Relaxed structures from a DFT study of Mn substituting for Al at the coincidence interface of NiAl(110) with two sheets of graphene

They can include metastable forms and reference structures, such as a clean host or a free molecule. Learned potentials proposed many of the starting structures, and made any amorphous part.

A periodic cell (Al63MnNi64, net moment 4.6 μB), relaxed in r2SCAN+rVV10:
128
Lattice="11.4287 0 0 0 11.4287 0 0 0 11.4287" pbc="T T T"
Ni 5.713 0.001 0.002
Ni 8.57 0.001 0.001
Ni 5.714 2.857 0.001
Ni 8.571 2.856 0.001
Ni 0 5.715 0.001
Ni 2.856 5.715 0.001
Ni 5.716 5.716 0
Ni 8.569 5.717 0
Ni 0 8.571 0.001
Ni 2.856 8.571 0.001
Ni 5.715 8.569 0
Ni 8.568 8.569 0
Mn 1.428 1.429 1.429
Al 4.267 1.429 1.429
Al 7.142 1.429 1.429
Al 10.017 1.428 1.429
Al 1.428 4.269 1.429
Al 4.288 4.289 1.429
Al 7.142 4.285 1.429
Al 9.996 4.289 1.429
Al 1.428 7.143 1.429
Al 4.284 7.143 1.429
Al 7.142 7.143 1.429
Al 10 7.143 1.43
Al 1.427 10.017 1.429
Al 4.288 9.996 1.429
Al 7.142 10.001 1.429
Al 9.996 9.997 1.429
Ni 5.714 0.001 2.857
Ni 8.57 0.001 2.857
Ni 2.874 2.874 2.875
Ni 5.714 2.857 2.857
Ni 8.571 2.856 2.857
Ni 11.411 2.875 2.876
Ni 0 5.715 2.857
Ni 2.855 5.715 2.857
Ni 5.716 5.716 2.858
Ni 8.569 5.717 2.858
Ni 0 8.571 2.857
Ni 2.856 8.571 2.857
Ni 5.715 8.569 2.858
Ni 8.568 8.569 2.858
Ni 2.873 11.411 2.874
Ni 11.41 11.411 2.876
Al 1.428 1.428 4.269
Al 4.288 1.428 4.29
Al 7.142 1.428 4.286
Al 9.996 1.429 4.29
Al 1.428 4.289 4.29
Al 4.289 4.289 4.29
Al 7.142 4.285 4.286
Al 9.995 4.29 4.29
Al 1.427 7.143 4.286
Al 4.285 7.143 4.286
Al 7.142 7.143 4.288
Al 9.999 7.143 4.286
Al 1.428 9.997 4.29
Al 4.289 9.997 4.29
Al 7.142 10 4.286
Al 9.995 9.996 4.29
Ni 0 0.001 5.715
Ni 2.856 0.001 5.715
Ni 5.716 0 5.717
Ni 8.569 0 5.718
Ni 0 2.856 5.715
Ni 2.856 2.857 5.715
Ni 5.716 2.858 5.717
Ni 8.569 2.857 5.717
Ni 2.857 5.716 5.717
Ni 5.714 5.714 5.715
Ni 8.571 5.714 5.715
Ni 11.427 5.716 5.718
Ni -0.001 8.569 5.717
Ni 2.857 8.569 5.717
Ni 5.713 8.571 5.715
Ni 8.57 8.572 5.715
Al 1.428 1.429 7.144
Al 4.284 1.428 7.144
Al 7.142 1.429 7.144
Al 10 1.429 7.144
Al 1.428 4.285 7.144
Al 4.285 4.285 7.144
Al 7.142 4.288 7.144
Al 9.999 4.285 7.144
Al 1.428 7.143 7.144
Al 4.287 7.143 7.144
Al 7.142 7.143 7.144
Al 9.997 7.143 7.144
Al 1.428 10.001 7.143
Al 4.285 10.001 7.143
Al 7.142 9.998 7.144
Al 9.999 10 7.144
Ni 0 0.001 8.572
Ni 2.856 0.001 8.572
Ni 5.715 0 8.57
Ni 8.568 -0.001 8.57
Ni 0 2.856 8.572
Ni 2.855 2.856 8.572
Ni 5.715 2.857 8.57
Ni 8.568 2.857 8.57
Ni 2.857 5.716 8.57
Ni 5.714 5.714 8.572
Ni 8.571 5.714 8.572
Ni 11.427 5.717 8.57
Ni -0.001 8.569 8.57
Ni 2.857 8.569 8.569
Ni 5.713 8.572 8.572
Ni 8.571 8.572 8.572
Al 1.428 1.429 10.018
Al 4.288 1.429 9.998
Al 7.142 1.429 10.001
Al 9.996 1.429 9.997
Al 1.428 4.289 9.997
Al 4.289 4.29 9.997
Al 7.142 4.285 10.001
Al 9.995 4.289 9.997
Al 1.428 7.143 10.001
Al 4.285 7.143 10.001
Al 7.142 7.143 9.999
Al 9.999 7.143 10.001
Al 1.427 9.997 9.997
Al 4.289 9.996 9.997
Al 7.142 10 10.001
Al 9.995 9.996 9.997
Ni 2.874 2.875 11.412
Ni 11.411 2.875 11.413
Ni 2.873 11.41 11.411
Ni 11.41 11.412 11.412

A periodic cell (Al53C80MnNi54, net moment 4.7 μB), relaxed in r2SCAN+rVV10 with the first 58 atoms held:
188
Lattice="8.5725 0 0 0 12.1234 0 -4.1205 0 20.717" pbc="T T T"
C -2.242 1.199 15.523
C -0.816 1.199 15.523
C 2.044 1.199 15.521
C 3.47 1.199 15.521
C -2.959 2.412 15.52
C -0.099 2.412 15.523
C 1.327 2.412 15.523
C 4.187 2.412 15.52
C -2.242 3.624 15.518
C -0.817 3.624 15.521
C 2.045 3.624 15.52
C 3.47 3.624 15.517
C -2.959 4.836 15.518
C -0.098 4.836 15.52
C 1.327 4.836 15.518
C 4.188 4.836 15.517
C -2.242 6.049 15.521
C -0.816 6.049 15.519
C 2.044 6.049 15.517
C 3.47 6.049 15.518
C -2.959 7.262 15.518
C -0.098 7.261 15.52
C 1.327 7.261 15.518
C 4.188 7.262 15.517
C -2.242 8.473 15.518
C -0.817 8.473 15.521
C 2.045 8.473 15.52
C 3.47 8.473 15.517
C -2.959 9.685 15.52
C -0.099 9.686 15.523
C 1.327 9.686 15.523
C 4.187 9.686 15.52
C -2.242 10.898 15.523
C -0.816 10.898 15.523
C 2.044 10.899 15.521
C 3.47 10.899 15.521
C -2.96 12.11 15.522
C -0.098 12.11 15.523
C 1.327 12.11 15.521
C 4.188 12.11 15.52
Al -2.02 2.006 19.077
Al 0.838 2.009 19.075
Al 3.696 2.007 19.075
Al -2.019 6.049 19.073
Al 0.839 6.049 19.079
Al 3.695 6.049 19.073
Al -2.02 10.091 19.077
Al 0.838 10.088 19.075
Al 3.696 10.09 19.075
Ni -3.449 4.03 19.255
Ni -0.593 4.028 19.253
Ni 2.267 4.027 19.254
Ni -3.449 8.068 19.255
Ni -0.593 8.07 19.253
Ni 2.267 8.07 19.254
Ni -3.45 12.11 19.255
Ni -0.588 12.11 19.254
Ni 2.263 12.11 19.255
Ni 0.672 2.008 0.475
Ni 3.529 2.008 0.475
Ni 6.386 2.008 0.474
Al 2.101 4.028 0.452
Al 4.957 4.028 0.45
Al 7.816 4.028 0.451
Ni 0.672 6.049 0.471
Ni 3.529 6.049 0.472
Ni 6.388 6.049 0.473
Al 2.101 8.069 0.452
Al 4.957 8.069 0.45
Al 7.816 8.069 0.451
Ni 0.672 10.09 0.475
Ni 3.529 10.089 0.476
Ni 6.387 10.089 0.474
Al 2.101 12.11 0.451
Al 4.958 12.11 0.453
Al 7.815 12.111 0.451
Al 2.101 2.011 2.487
Al 4.957 2.007 2.485
Al 7.816 2.007 2.484
Ni 0.673 4.029 2.471
Ni 3.528 4.03 2.471
Ni 6.386 4.025 2.462
Al 2.1 6.049 2.483
Al 4.961 6.049 2.481
Al 7.812 6.049 2.481
Ni 0.673 8.068 2.471
Ni 3.528 8.068 2.471
Ni 6.387 8.072 2.462
Al 2.1 10.087 2.487
Al 4.957 10.09 2.485
Al 7.816 10.091 2.485
Ni 0.673 12.111 2.468
Ni 3.528 12.11 2.468
Ni 6.387 12.111 2.468
Ni 0.673 2.009 4.513
Ni 3.528 2.009 4.514
Ni 6.387 2.003 4.513
Al -0.762 4.026 4.495
Al 2.1 4.044 4.516
Al 4.962 4.026 4.495
Ni 0.654 6.049 4.497
Ni 3.547 6.049 4.497
Ni 6.387 6.049 4.515
Al -0.761 8.072 4.495
Al 2.1 8.054 4.516
Al 4.963 8.072 4.496
Ni 0.673 10.089 4.514
Ni 3.528 10.089 4.513
Ni 6.387 10.095 4.514
Al -0.754 12.111 4.497
Al 2.1 12.111 4.497
Al 4.955 12.111 4.497
Al -0.759 2.004 6.531
Al 2.1 2.004 6.529
Al 4.96 2.004 6.531
Ni 0.65 4.012 6.511
Ni 3.55 4.012 6.512
Ni 6.386 4.029 6.511
Al -0.747 6.049 6.528
Mn 2.1 6.049 6.547
Al 4.948 6.049 6.528
Ni 0.651 8.086 6.512
Ni 3.55 8.086 6.511
Ni 6.387 8.07 6.511
Al -0.759 10.094 6.531
Al 2.101 10.094 6.529
Al 4.96 10.094 6.531
Ni 0.673 12.111 6.509
Ni 3.528 12.111 6.509
Ni 6.386 12.111 6.508
Ni 0.673 2.005 8.446
Ni 3.528 2.005 8.445
Ni 6.386 2.003 8.446
Ni 6.387 6.049 8.445
Ni 0.674 10.093 8.446
Ni 3.528 10.093 8.445
Ni 6.386 10.095 8.447
Ni 0.637 6.05 8.472
Ni 3.563 6.049 8.471
Al -0.763 4.019 8.634
Al 2.101 4.033 8.59
Al 4.963 4.02 8.634
Al -0.763 8.079 8.634
Al 2.101 8.065 8.591
Al 4.963 8.078 8.633
Al -0.757 12.111 8.625
Al 2.1 12.111 8.632
Al 4.958 12.111 8.627
C -1.618 0.052 12.184
C 1.243 0.052 12.18
C 2.668 0.052 12.179
C 5.529 0.052 12.184
C -0.9 1.264 12.184
C 0.525 1.264 12.18
C 3.387 1.264 12.181
C 4.811 1.264 12.183
C -1.619 2.476 12.182
C 1.244 2.476 12.179
C 2.668 2.476 12.18
C 5.53 2.476 12.183
C -0.9 3.689 12.178
C 0.525 3.688 12.178
C 3.386 3.688 12.179
C 4.811 3.688 12.179
C -1.618 4.902 12.18
C 1.243 4.901 12.174
C 2.668 4.901 12.174
C 5.53 4.902 12.181
C -0.899 6.113 12.181
C 0.524 6.113 12.174
C 3.387 6.113 12.174
C 4.811 6.113 12.18
C -1.618 7.325 12.18
C 1.243 7.326 12.174
C 2.668 7.326 12.174
C 5.53 7.325 12.181
C -0.9 8.538 12.179
C 0.525 8.538 12.178
C 3.386 8.538 12.179
C 4.811 8.538 12.179
C -1.619 9.751 12.182
C 1.244 9.751 12.18
C 2.668 9.75 12.18
C 5.53 9.751 12.183
C -0.9 10.962 12.183
C 0.525 10.962 12.181
C 3.387 10.962 12.181
C 4.811 10.962 12.183

A periodic cell (Al53C80MnNi54, net moment 4.7 μB), relaxed in r2SCAN+rVV10 with the first 58 atoms held:
188
Lattice="8.5725 0 0 0 12.1234 0 -4.1205 0 20.717" pbc="T T T"
C -2.242 1.199 15.523
C -0.816 1.199 15.523
C 2.044 1.199 15.521
C 3.47 1.199 15.521
C -2.959 2.412 15.52
C -0.099 2.412 15.523
C 1.327 2.412 15.523
C 4.187 2.412 15.52
C -2.242 3.624 15.518
C -0.817 3.624 15.521
C 2.045 3.624 15.52
C 3.47 3.624 15.517
C -2.959 4.836 15.518
C -0.098 4.836 15.52
C 1.327 4.836 15.518
C 4.188 4.836 15.517
C -2.242 6.049 15.521
C -0.816 6.049 15.519
C 2.044 6.049 15.517
C 3.47 6.049 15.518
C -2.959 7.262 15.518
C -0.098 7.261 15.52
C 1.327 7.261 15.518
C 4.188 7.262 15.517
C -2.242 8.473 15.518
C -0.817 8.473 15.521
C 2.045 8.473 15.52
C 3.47 8.473 15.517
C -2.959 9.685 15.52
C -0.099 9.686 15.523
C 1.327 9.686 15.523
C 4.187 9.686 15.52
C -2.242 10.898 15.523
C -0.816 10.898 15.523
C 2.044 10.899 15.521
C 3.47 10.899 15.521
C -2.96 12.11 15.522
C -0.098 12.11 15.523
C 1.327 12.11 15.521
C 4.188 12.11 15.52
Al -2.02 2.006 19.077
Al 0.838 2.009 19.075
Al 3.696 2.007 19.075
Al -2.019 6.049 19.073
Al 0.839 6.049 19.079
Al 3.695 6.049 19.073
Al -2.02 10.091 19.077
Al 0.838 10.088 19.075
Al 3.696 10.09 19.075
Ni -3.449 4.03 19.255
Ni -0.593 4.028 19.253
Ni 2.267 4.027 19.254
Ni -3.449 8.068 19.255
Ni -0.593 8.07 19.253
Ni 2.267 8.07 19.254
Ni -3.45 12.11 19.255
Ni -0.588 12.11 19.254
Ni 2.263 12.11 19.255
Ni 0.671 2.008 0.474
Ni 3.531 2.008 0.476
Ni 6.386 2.008 0.475
Al 2.102 4.028 0.451
Al 4.958 4.029 0.451
Al 7.814 4.028 0.451
Ni 0.672 6.049 0.473
Ni 3.528 6.049 0.472
Ni 6.388 6.049 0.472
Al 2.102 8.07 0.451
Al 4.958 8.069 0.451
Al 7.814 8.07 0.451
Ni 0.672 10.09 0.474
Ni 3.531 10.089 0.476
Ni 6.386 10.089 0.476
Al 2.101 12.111 0.451
Al 4.958 12.11 0.453
Al 7.815 12.11 0.451
Al 2.101 2.007 2.484
Al 4.958 2.011 2.488
Al 7.814 2.007 2.485
Ni 0.672 4.025 2.463
Ni 3.531 4.03 2.471
Ni 6.385 4.03 2.471
Al 2.097 6.049 2.481
Al 4.958 6.049 2.483
Al 7.819 6.049 2.481
Ni 0.672 8.073 2.463
Ni 3.531 8.068 2.471
Ni 6.385 8.068 2.471
Al 2.102 10.091 2.485
Al 4.958 10.087 2.488
Al 7.815 10.091 2.485
Ni 0.672 12.111 2.468
Ni 3.531 12.111 2.468
Ni 6.385 12.111 2.469
Ni 0.672 2.003 4.513
Ni 3.53 2.009 4.513
Ni 6.386 2.009 4.514
Al -0.753 4.026 4.496
Al 2.096 4.026 4.496
Al 4.958 4.044 4.516
Ni 0.672 6.049 4.515
Ni 3.511 6.049 4.497
Ni 6.404 6.049 4.497
Al -0.753 8.072 4.496
Al 2.096 8.072 4.496
Al 4.958 8.054 4.516
Ni 0.672 10.095 4.513
Ni 3.53 10.089 4.514
Ni 6.386 10.089 4.514
Al -0.759 12.111 4.497
Al 2.103 12.111 4.497
Al 4.958 12.111 4.498
Al -0.754 2.004 6.531
Al 2.098 2.005 6.531
Al 4.957 2.004 6.53
Ni 0.671 4.029 6.511
Ni 3.509 4.012 6.512
Ni 6.408 4.012 6.512
Al -0.766 6.049 6.528
Al 2.11 6.049 6.53
Mn 4.958 6.049 6.545
Ni 0.672 8.069 6.511
Ni 3.509 8.086 6.512
Ni 6.407 8.086 6.512
Al -0.754 10.094 6.531
Al 2.098 10.094 6.531
Al 4.958 10.094 6.53
Ni 0.673 12.111 6.509
Ni 3.529 12.111 6.509
Ni 6.386 12.111 6.509
Ni 0.673 2.001 8.448
Ni 3.528 2.005 8.445
Ni 6.387 2.008 8.445
Ni 0.669 6.049 8.448
Ni 0.674 10.097 8.448
Ni 3.528 10.093 8.445
Ni 6.387 10.091 8.445
Ni 3.5 6.05 8.472
Ni 6.419 6.049 8.469
Al -0.751 4.02 8.635
Al 2.095 4.022 8.629
Al 4.958 4.031 8.595
Al -0.751 8.079 8.634
Al 2.095 8.076 8.631
Al 4.958 8.068 8.595
Al -0.759 12.111 8.626
Al 2.102 12.111 8.631
Al 4.959 12.111 8.629
C -1.543 0.016 12.185
C 1.318 0.016 12.182
C 2.743 0.016 12.181
C 5.604 0.016 12.185
C -0.825 1.229 12.185
C 0.599 1.229 12.182
C 3.462 1.229 12.183
C 4.886 1.229 12.185
C -1.544 2.44 12.183
C 1.319 2.441 12.182
C 2.743 2.441 12.182
C 5.605 2.44 12.183
C -0.825 3.653 12.181
C 0.6 3.653 12.181
C 3.461 3.653 12.181
C 4.886 3.653 12.179
C -1.543 4.866 12.182
C 1.318 4.866 12.18
C 2.743 4.865 12.178
C 5.604 4.866 12.18
C -0.825 6.078 12.184
C 0.599 6.078 12.179
C 3.462 6.078 12.177
C 4.886 6.078 12.18
C -1.544 7.29 12.182
C 1.318 7.29 12.18
C 2.743 7.29 12.178
C 5.605 7.29 12.18
C -0.825 8.503 12.181
C 0.6 8.503 12.182
C 3.461 8.503 12.181
C 4.886 8.503 12.179
C -1.544 9.715 12.183
C 1.319 9.715 12.183
C 2.742 9.715 12.182
C 5.605 9.715 12.184
C -0.825 10.927 12.185
C 0.599 10.927 12.183
C 3.462 10.927 12.183
C 4.886 10.927 12.184

A periodic cell (Al53C80MnNi54, net moment 4.7 μB), relaxed in r2SCAN+rVV10 with the first 58 atoms held:
188
Lattice="8.5725 0 0 0 12.1234 0 -4.1205 0 20.717" pbc="T T T"
C -2.242 1.199 15.523
C -0.816 1.199 15.523
C 2.044 1.199 15.521
C 3.47 1.199 15.521
C -2.959 2.412 15.52
C -0.099 2.412 15.523
C 1.327 2.412 15.523
C 4.187 2.412 15.52
C -2.242 3.624 15.518
C -0.817 3.624 15.521
C 2.045 3.624 15.52
C 3.47 3.624 15.517
C -2.959 4.836 15.518
C -0.098 4.836 15.52
C 1.327 4.836 15.518
C 4.188 4.836 15.517
C -2.242 6.049 15.521
C -0.816 6.049 15.519
C 2.044 6.049 15.517
C 3.47 6.049 15.518
C -2.959 7.262 15.518
C -0.098 7.261 15.52
C 1.327 7.261 15.518
C 4.188 7.262 15.517
C -2.242 8.473 15.518
C -0.817 8.473 15.521
C 2.045 8.473 15.52
C 3.47 8.473 15.517
C -2.959 9.685 15.52
C -0.099 9.686 15.523
C 1.327 9.686 15.523
C 4.187 9.686 15.52
C -2.242 10.898 15.523
C -0.816 10.898 15.523
C 2.044 10.899 15.521
C 3.47 10.899 15.521
C -2.96 12.11 15.522
C -0.098 12.11 15.523
C 1.327 12.11 15.521
C 4.188 12.11 15.52
Al -2.02 2.006 19.077
Al 0.838 2.009 19.075
Al 3.696 2.007 19.075
Al -2.019 6.049 19.073
Al 0.839 6.049 19.079
Al 3.695 6.049 19.073
Al -2.02 10.091 19.077
Al 0.838 10.088 19.075
Al 3.696 10.09 19.075
Ni -3.449 4.03 19.255
Ni -0.593 4.028 19.253
Ni 2.267 4.027 19.254
Ni -3.449 8.068 19.255
Ni -0.593 8.07 19.253
Ni 2.267 8.07 19.254
Ni -3.45 12.11 19.255
Ni -0.588 12.11 19.254
Ni 2.263 12.11 19.255
Ni 0.672 2.007 0.475
Ni 3.529 2.007 0.476
Ni 6.387 2.008 0.474
Al 2.101 4.028 0.451
Al 4.957 4.028 0.451
Al 7.816 4.028 0.451
Ni 0.673 6.049 0.475
Ni 3.527 6.049 0.475
Ni 6.387 6.049 0.474
Al 2.101 8.07 0.452
Al 4.957 8.069 0.45
Al 7.816 8.069 0.451
Ni 0.671 10.09 0.472
Ni 3.53 10.09 0.472
Ni 6.386 10.089 0.473
Al 2.101 12.11 0.452
Al 4.957 12.111 0.452
Al 7.816 12.111 0.451
Al 2.1 2.004 2.487
Al 4.957 2.008 2.485
Al 7.816 2.008 2.485
Ni 0.673 4.028 2.468
Ni 3.528 4.028 2.468
Ni 6.386 4.028 2.467
Al 4.957 6.048 2.484
Al 7.817 6.048 2.484
Al 2.1 6.052 2.487
Ni 0.673 8.071 2.471
Ni 3.528 8.07 2.471
Ni 6.386 8.066 2.463
Al 2.1 10.09 2.483
Al 4.962 10.09 2.482
Al 7.812 10.089 2.482
Ni 0.673 12.109 2.471
Ni 3.528 12.109 2.471
Ni 6.387 12.113 2.463
Ni 0.673 2.007 4.514
Ni 3.528 2.007 4.513
Ni 6.387 2.012 4.514
Al -0.755 4.028 4.497
Al 2.1 4.028 4.497
Al 4.956 4.028 4.497
Ni 0.673 6.05 4.513
Ni 3.528 6.05 4.514
Ni 6.386 6.044 4.513
Al -0.762 8.066 4.496
Al 2.1 8.085 4.516
Al 4.962 8.067 4.496
Ni 0.654 10.089 4.498
Ni 3.547 10.09 4.498
Ni 6.387 10.09 4.516
Al -0.761 12.113 4.496
Al 2.1 12.095 4.516
Al 4.962 12.113 4.496
Ni 0.652 0.004 6.512
Ni 3.549 0.003 6.512
Al -0.759 2.012 6.531
Al 2.1 2.012 6.529
Al 4.96 2.011 6.531
Ni 0.671 4.029 6.509
Ni 3.529 4.028 6.508
Ni 6.387 4.028 6.509
Al -0.76 6.045 6.53
Al 2.1 6.045 6.531
Al 4.961 6.045 6.53
Ni 0.651 8.053 6.512
Ni 3.55 8.053 6.512
Ni 6.386 8.07 6.512
Al -0.747 10.09 6.53
Mn 2.1 10.09 6.546
Al 4.948 10.09 6.53
Ni 6.387 12.11 6.512
Ni 0.673 2.009 8.446
Ni 3.528 2.009 8.445
Ni 6.387 2.016 8.447
Ni 0.668 6.047 8.446
Ni 3.532 6.047 8.446
Ni 6.387 6.043 8.445
Ni 6.386 10.089 8.448
Ni 0.642 10.091 8.473
Ni 3.559 10.091 8.472
Al -0.756 4.027 8.629
Al 2.101 4.03 8.627
Al 4.956 4.028 8.629
Al -0.763 8.062 8.634
Al 2.101 8.07 8.591
Al 4.963 8.062 8.635
Al -0.764 12.119 8.632
Al 2.1 12.108 8.596
Al 4.965 12.119 8.632
C -0.837 1.209 12.184
C 0.587 1.209 12.18
C 3.449 1.209 12.181
C 4.873 1.209 12.183
C -1.556 2.421 12.183
C 1.306 2.421 12.181
C 2.73 2.421 12.181
C 5.593 2.421 12.184
C -0.837 3.633 12.181
C 0.588 3.633 12.181
C 3.449 3.633 12.182
C 4.874 3.633 12.181
C -1.556 4.846 12.182
C 1.306 4.846 12.18
C 2.731 4.846 12.179
C 5.592 4.846 12.183
C -0.837 6.058 12.184
C 0.587 6.058 12.178
C 3.45 6.058 12.179
C 4.873 6.058 12.183
C -1.556 7.27 12.182
C 1.306 7.27 12.178
C 2.731 7.27 12.177
C 5.592 7.27 12.182
C -0.837 8.483 12.18
C 0.588 8.483 12.179
C 3.449 8.483 12.179
C 4.874 8.483 12.18
C -1.556 9.696 12.183
C 1.306 9.695 12.178
C 2.73 9.695 12.178
C 5.593 9.696 12.184
C -0.837 10.907 12.183
C 0.587 10.907 12.178
C 3.45 10.907 12.178
C 4.874 10.907 12.183
C -1.555 12.12 12.183
C 1.306 12.12 12.178
C 2.731 12.12 12.177
C 5.592 12.12 12.184

A periodic cell (Al53C80MnNi54, net moment 4.7 μB), relaxed in r2SCAN+rVV10 with the first 58 atoms held:
188
Lattice="8.5725 0 0 0 12.1234 0 -4.1205 0 20.717" pbc="T T T"
C -2.242 1.199 15.523
C -0.816 1.199 15.523
C 2.044 1.199 15.521
C 3.47 1.199 15.521
C -2.959 2.412 15.52
C -0.099 2.412 15.523
C 1.327 2.412 15.523
C 4.187 2.412 15.52
C -2.242 3.624 15.518
C -0.817 3.624 15.521
C 2.045 3.624 15.52
C 3.47 3.624 15.517
C -2.959 4.836 15.518
C -0.098 4.836 15.52
C 1.327 4.836 15.518
C 4.188 4.836 15.517
C -2.242 6.049 15.521
C -0.816 6.049 15.519
C 2.044 6.049 15.517
C 3.47 6.049 15.518
C -2.959 7.262 15.518
C -0.098 7.261 15.52
C 1.327 7.261 15.518
C 4.188 7.262 15.517
C -2.242 8.473 15.518
C -0.817 8.473 15.521
C 2.045 8.473 15.52
C 3.47 8.473 15.517
C -2.959 9.685 15.52
C -0.099 9.686 15.523
C 1.327 9.686 15.523
C 4.187 9.686 15.52
C -2.242 10.898 15.523
C -0.816 10.898 15.523
C 2.044 10.899 15.521
C 3.47 10.899 15.521
C -2.96 12.11 15.522
C -0.098 12.11 15.523
C 1.327 12.11 15.521
C 4.188 12.11 15.52
Al -2.02 2.006 19.077
Al 0.838 2.009 19.075
Al 3.696 2.007 19.075
Al -2.019 6.049 19.073
Al 0.839 6.049 19.079
Al 3.695 6.049 19.073
Al -2.02 10.091 19.077
Al 0.838 10.088 19.075
Al 3.696 10.09 19.075
Ni -3.449 4.03 19.255
Ni -0.593 4.028 19.253
Ni 2.267 4.027 19.254
Ni -3.449 8.068 19.255
Ni -0.593 8.07 19.253
Ni 2.267 8.07 19.254
Ni -3.45 12.11 19.255
Ni -0.588 12.11 19.254
Ni 2.263 12.11 19.255
Ni 0.671 2.008 0.475
Ni 3.53 2.008 0.474
Ni 6.388 2.008 0.475
Al 2.1 4.028 0.451
Al 4.959 4.028 0.45
Al 7.816 4.028 0.452
Ni 0.672 6.049 0.471
Ni 3.528 6.049 0.473
Ni 6.387 6.049 0.472
Al 2.1 8.07 0.451
Al 4.959 8.069 0.45
Al 7.816 8.069 0.452
Ni 0.671 10.09 0.476
Ni 3.53 10.09 0.474
Ni 6.388 10.089 0.475
Al 2.101 12.11 0.451
Al 4.958 12.111 0.453
Al 7.815 12.11 0.451
Al 2.1 2.007 2.485
Al 4.959 2.007 2.485
Al 7.816 2.011 2.488
Ni 0.671 4.029 2.471
Ni 3.529 4.025 2.463
Ni 6.388 4.03 2.47
Al 2.104 6.049 2.481
Al 4.954 6.049 2.481
Al 7.816 6.049 2.483
Ni 0.671 8.068 2.471
Ni 3.53 8.072 2.463
Ni 6.388 8.068 2.471
Al 2.1 10.091 2.484
Al 4.959 10.091 2.485
Al 7.815 10.087 2.488
Ni 0.67 12.11 2.468
Ni 3.529 12.11 2.468
Ni 6.388 12.111 2.469
Ni 0.671 2.009 4.514
Ni 3.529 2.003 4.513
Ni 6.388 2.009 4.514
Al -0.757 4.044 4.516
Al 2.105 4.026 4.496
Al 4.954 4.025 4.496
Ni 0.69 6.049 4.497
Ni 3.529 6.049 4.515
Ni 6.369 6.048 4.496
Al -0.757 8.054 4.516
Al 2.105 8.072 4.496
Al 4.954 8.072 4.496
Ni 0.67 10.089 4.513
Ni 3.529 10.095 4.513
Ni 6.388 10.089 4.514
Al -0.757 12.111 4.498
Al 2.098 12.111 4.497
Al 4.96 12.111 4.497
Al -0.757 2.004 6.53
Al 2.103 2.004 6.531
Al 4.955 2.004 6.531
Ni 0.692 4.012 6.512
Ni 3.529 4.029 6.511
Ni 6.366 4.012 6.512
Mn -0.757 6.049 6.545
Al 2.091 6.049 6.53
Al 4.968 6.049 6.528
Ni 0.692 8.086 6.512
Ni 3.53 8.069 6.511
Ni 6.366 8.086 6.512
Al -0.756 10.094 6.53
Al 2.103 10.094 6.531
Al 4.955 10.094 6.531
Ni 0.672 12.111 6.509
Ni 3.529 12.111 6.509
Ni 6.387 12.111 6.509
Ni 0.673 2.005 8.446
Ni 3.528 2.001 8.447
Ni 6.386 2.007 8.444
Ni 3.532 6.049 8.448
Ni 0.674 10.093 8.446
Ni 3.528 10.097 8.447
Ni 6.386 10.091 8.445
Ni 0.7 6.049 8.472
Ni 6.355 6.049 8.469
Al -0.757 4.03 8.595
Al 2.106 4.022 8.63
Al 4.952 4.02 8.634
Al -0.757 8.068 8.595
Al 2.106 8.076 8.63
Al 4.952 8.078 8.635
Al -0.758 12.111 8.628
Al 2.099 12.111 8.63
Al 4.961 12.111 8.627
C -1.599 0.002 12.185
C 1.262 0.002 12.181
C 2.687 0.002 12.181
C 5.548 0.002 12.185
C -0.881 1.214 12.185
C 0.543 1.215 12.182
C 3.405 1.215 12.183
C 4.83 1.215 12.185
C -1.6 2.426 12.183
C 1.262 2.426 12.182
C 2.686 2.426 12.183
C 5.549 2.426 12.184
C -0.881 3.639 12.18
C 0.544 3.639 12.18
C 3.405 3.639 12.182
C 4.83 3.639 12.181
C -1.6 4.852 12.181
C 1.262 4.851 12.179
C 2.687 4.851 12.18
C 5.548 4.852 12.183
C -0.881 6.064 12.181
C 0.543 6.064 12.177
C 3.406 6.064 12.18
C 4.829 6.064 12.184
C -1.6 7.276 12.181
C 1.262 7.276 12.179
C 2.687 7.276 12.18
C 5.548 7.275 12.183
C -0.881 8.488 12.18
C 0.544 8.489 12.18
C 3.405 8.489 12.183
C 4.83 8.488 12.181
C -1.6 9.701 12.183
C 1.262 9.701 12.182
C 2.686 9.701 12.183
C 5.549 9.701 12.184
C -0.881 10.913 12.185
C 0.543 10.912 12.182
C 3.405 10.912 12.183
C 4.83 10.912 12.185
